r2SCAN predicts that Ca at the coincidence-site interface formed by joining Cu(111) to Ru(0001) (most stable site, one solute atom per 0.72 nm², matched at 13:12 surface cells, rotated by 16.1°, Ru strained by -2.7% and -2.7%) (remark: an idealized interface, with no sites tried inside the Ru) has a nearest Ru neighbor distance of the Ca solute of 2.49 Å, a nearest Cu neighbor distance of the Ca solute of 2.67 Å, a q_Bader of the Ca solute of 1.19 e and a Voronoi volume VV of solute Ca of 14.5 Å³.